Computed values

HSE06 gives C on O's site next to interstitial H in monoclinic HfO2 (space group P21/c) (charge 0, spin 1/2, on the O site with 3 Hf at a mean 2.08 Å, about C1 symmetry, nucleus: Hf with 6 O at 2.03 to 2.27 Å and 1 C at 2.30 Å, 2.3 Å from the atom with the most spin) (remark: this charge is never the stable one; the isotropic part lacks core polarization) a Hf-177 isotropic HFCC of 58.4 MHz and an axial part (A∥ − A_iso)/2 of the ¹⁷⁷Hf hyperfine tensor of 5.83 MHz.